Calculated properties

| compound | case | method | remark | ground-state Bader charge of W [e] | Bader atomic charge q(W) in the core-hole final state, hole charge counted [e] |
|---|---|---|---|---|---|
| clean W(110) | surface W atom (bonded to 2 H and 10 W; level with the adsorbate-free surface's top heavy atom) beside reacted H2 (split into 2 × H (on W)), surface coverage 0.88 nm⁻² | r²SCAN on r²SCAN+rVV10 geometries | other products may be lower | 0.32 | -0.27 |